First-principles data

| compound | theory | Cd-Cl distance to the leaving ligand in the reactant [Å] | total Wiberg-Mayer bond order to the leaving ligand | relaxed force constant of the bond that breaks [N/m] | Bader charge on the leaving ligand in the reactant [e] | electronic dissociation energy to unrelaxed fragments [kJ/mol] |
|---|---|---|---|---|---|---|
| the gas-phase reaction CdCl2 → CdCl + Cl | PBE0-D3(BJ) | 2.262 | 0.51 | 232 | -0.54 | 385 |